| Compound | Case | Theory | Remark | Segregation energy from the same sort of site in bulk Al3Sc (negative if bound) (most stable site) [eV] |
|---|---|---|---|---|
| Co substituting for Sc at the Σ5 (210)[001] symmetric tilt grain boundary in L12 Al3Sc | 0.89 solute atoms per nm² | r²SCAN | not checked against measurements | -1.09 |